- 8H-zinc monosulfide, under 3 GPa pressure: r²SCAN dilatation ΔV/V -3.471 %
- rock-salt indium monoarsenide, (001) biaxial strain, ε = -2%: GGA-PBEsol frequency of the lowest Γ-point optical mode (negative values denote imaginary frequencies) 101.5 cm-1